First-principles data

Compound & Symmetry & Functional & Lowest optical phonon at the zone centre (negative if imaginary) [cm⁻¹] \\
\hline
K2CdSiTe4 & I-42m & BEEF-vdW & 40.88 \\